DFT results

PBEsol gives Mo substituting for Sr in infinite-layer SrCuO2 (P4/mmm) (1 in 8) (remark: doubtful) a net spin moment of the cell of 1.772 μB. HSE06 gives a neutral Rh-on-Mn antisite in MgMn2Rh3 (P4/mmm) (24-atom cell) (remark: doubtful) a net spin moment of the cell of 34.28 μB. r²SCAN gives the Nb_Al defect in γ′-AlNi3 (#221) (1 in every 8 substituted) a density of states within about 0.4 eV of the Fermi level of 0.590 states/eV per atom, a spin polarisation near the Fermi level of -45.00 % and a largest spin moment on one atom of 0.313 μB. LDA predicts that the (101) surface of MgZr (P4/nmm) (8.7 Å film) (remark: doubtful: it includes the strain energy of another functional's geometry) has a surface energy of 1.40 J/m2. r²SCAN predicts that Br6IrNaRb2(10-10) (#164) (t_film = 19.1 Å) has an ionization energy of 5.15 eV. HISS gives Co substituting for In in InGaZnO4 (R3m) (1 in 4) a theoretical widest gap near the Fermi level of 4.383 eV and a theoretical gap between filled and empty levels of 4.383 eV. Experimentally, undoped InGaZnO4 (R-3m) has a band gap of 3.5 eV (single crystal). r²SCAN gives the neutral V_Se defect (next to 3 Cd and 3 Mg) in Cd2MgSe5Sn2 (#8) (30-atom supercell, elemental reference states) a defect formation energy of 2.86 eV. r²SCAN gives Ca5MgS6(010) (#12) (t_film = 5.9 Å) an ionization energy of 4.12 eV. optB88-vdW predicts that the neutral As_i defect in As (#164) (36-atom supercell, elemental reference states) (remark: doubtful: it includes the strain energy of another functional's geometry) has a defect formation energy of 2.25 eV. SevenNet-0 (machine-learned potential) predicts that CoNi3PtRh3 (#25) has a volume of 12.9 Å³/atom. r²SCAN predicts that Fe2Nd2O3Se2(100) (#139) (t_film = 3.9 Å) has a surface energy of 0.75 J/m2. r2SCAN+SOC predicts that the (001) surface of Zr2Sn (Pnma) (9.1 Å film) has a work function of 3.24 eV. r2SCAN+rVV10 gives the neutral Al_Cr defect in AgAlCr4S8 (#216) (periodic cell with 28 atoms) (remark: not the ground state) a net spin moment of the cell of 21 μB and a largest spin moment on one atom of 2.892 μB. r2SCAN+D3(BJ) gives Li3NbO4 (#217) an energy of formation of -2.67 eV/atom. r²SCAN predicts that Al4Ca3Sn2 (#157) has a density of states within about 0.4 eV of the Fermi level of 0.314 states/eV per atom. HSE06 gives In3Zn2(100) (#127) (t_film = 10.8 Å) a theoretical band gap of 0.00 eV. r²SCAN gives SeV (#63) a lattice constant a of 3.842 Å, a lattice constant b of 6.373 Å and a lattice constant c of 6.035 Å. TASK gives the (111) surface of Li2PtH6 (Fm-3m) (7.6 Å film) an electron affinity of 2.01 eV. PBEsol+DMFT gives the neutral V_Co defect in Co2In3 (#164) (periodic cell with 30 atoms) a largest lasting moment of a d shell in the paramagnet of 0.518 μB and a largest instantaneous moment of a d shell of 1.466 μB. HISS predicts that Ir3Sn4(10-11) (#166) (t_film = 10.7 Å) has a work function of 4.45 eV. PBEsol predicts that Ge2RuSc6 (#189) has an energy of formation of -0.65 eV/atom. MACE-MPA-0 (machine-learned potential) gives Pd6SnTe2 (I4mm) a volume of 19.4 Å³/atom. r²SCAN predicts that the neutral V_As defect in AsSc3Te3 (#11) (28-atom supercell, elemental reference states) has a defect formation energy of 3.96 eV. PBEsol predicts that the In_Sb defect (next to 1 Au, 2 Pd and 1 Sb) in AuPd3Sb8 (#148) (1 in every 16 substituted) has a density of states within about 0.4 eV of the Fermi level of 0.371 states/eV per atom. mBEEF predicts that the I_S defect (5-fold site) in CrS4V2 (#2) (1 in every 16 substituted) (remark: doubtful) has a density of states within about 0.4 eV of the Fermi level of 0.279 states/eV per atom, a spin polarisation near the Fermi level of 13.30 %, a net spin moment of the cell of 0.430 μB and a largest spin moment on one atom of 2.852 μB. r²SCAN predicts that Sn3SrTi(11-20) (#194) (t_film = 10.4 Å) has a density of states within about 0.2 eV of the Fermi level of 0.661 states/eV per atom. DD-r2SCANH predicts that AuO2PoRb5 (#123) has a theoretical widest gap near the Fermi level of 3.408 eV and a theoretical gap between filled and empty levels of 3.408 eV. rev-vdW-DF2 gives AuP4Sn5(001) (#139) (t_film = 13.8 Å) a density of states within about 0.2 eV of the Fermi level of 0.376 states/eV per atom. PET-OMAD-S (machine-learned potential) predicts that CKN (#9) has a volume of 22.5 Å³/atom. r2SCAN+rVV10 predicts that Bi2Ge3O9 (#176) has an energy of formation of -1.69 eV/atom. PBEsol gives Mn2TiCrTe6 (R3) a density of states within about 0.4 eV of the Fermi level of 0.670 states/eV per atom, a spin polarisation near the Fermi level of 3.06 % and a largest spin moment on one atom of 3.365 μB. HSE06 predicts that a sheet of InNbO3 (#148) (number of layers: 2) has an ionization energy of 4.43 eV.